DFT results

Within r²SCAN+rVV10, Pb₇SnTe₈ (No. 225) is found to have a bulk modulus B of 45 GPa.

Within r²SCAN+U+rVV10, CsCa₃Cu₄Cl₁₂ (No. 155) is found to have a magnetization of 0.020 T and a spin polarisation at the Fermi level of -100 %.

Within r²SCAN+U+rVV10, TlMnIBr₂ (No. 11) is found to have a principal EFG component Vzz at the Tl site of 5.61 ×10²¹ V/m², an EFG asymmetry parameter η at the Tl site of 0.63, a principal EFG component Vzz at the Mn site of 4.99 ×10²¹ V/m², an EFG asymmetry parameter η at the Mn site of 0.97, an unsigned quadrupole coupling constant (QCC) of Mn of 39.9 MHz and a highest pure quadrupole resonance frequency of manganese of 10.6 MHz.

CaMg14ZnO16 (P4/mmm) was studied in r2SCAN, where its E above hull equals 42 meV atom⁻¹, its cohesive energy (E_coh) equals 5.14 eV/atom and its density equals 3.77 g/cm³.